Within B3LYP-D4/C-PCM with 12 explicit outer waters, the aqueous [Ru(HO2)(OH)(H2O)4]⁺ ion (octahedral, doublet, ligand bound by 1 O, protonated at O; ligand, in any protonation state: peroxide) is found to have a mean Ru–O_ligand bond distance of 1.903 Å, an average Ru–OH bond length of 1.999 Å, a mean ruthenium–oxygen distance for inner-sphere water ligands of 2.130 Å, a number of hydrogen bonds donated to outer-sphere water molecules of 8 and a number of H-bonds accepted by the solute from the outer waters of 5.